hybrid DFT (HSE06) gives MgCd₃Zn₂Se₆ [P3m1, #156] ((11-20) biaxial strain, ε = +1.6%) a calculated direct band gap of 1.656 eV, an E(ε) − E(0) of 3.606 meV per atom and a half-trace of the in-plane stress tensor (compression negative) of 1.363 GPa. DSH predicts that lead chloride (PbCl₂) [P2₁/m, #11] ((100) biaxial strain, ε = +0.5%) has a calculated direct band gap of 5.704 eV. In the lab, unstrained PbCl2 (orthorhombic, Pnma) shows a band gap of 4.86 eV (5 K, from n=1 and n=2 excitons, assumed hydrogenic, exciton series). HISS predicts that Na₂Al₂OSe₃ [C2, #5] has a calculated direct band gap of 4.279 eV, a hole effective mass (harmonic mean over directions) of 1.037 m_e, a G_VRH of 17.09 GPa, a VRH Young's modulus of 44.48 GPa, a νH of 0.302 and a vL (polycrystal) of 4.247 km s⁻¹. hybrid DFT (HSE06) predicts that ScRhH₆ [R-3m, #166] has a calculated direct band gap of 1.378 eV. DD-PBE0 predicts that scheelite-type barium tungstate has a calculated direct band gap of 7.665 eV. hybrid DFT (HSE06) predicts that Mg2BN2Br [C2/c] (at 2 GPa) has a calculated direct band gap of 5.199 eV. PBEsol+D3(BJ) predicts that GaAl2NP2 [Imm2] (at 6 GPa) has a calculated direct band gap of 0.335 eV. DFT (PBEsol) predicts that Ba3P2O8 [R-3m] has a calculated direct band gap of 5.368 eV.